Computed values

Q: What does rev-vdW-DF2 give for N2 on Mo(110) with 1.8 preadsorbed CH2CHCHCH2 per nm² (surface cell area 1.12 nm²) (remark: the layer has a lower arrangement that the search missed)?
A: The shortest N–Mo bond length between adsorbate and surface is 2.06 Å and the d(N–N) in the adsorbate is 1.32 Å.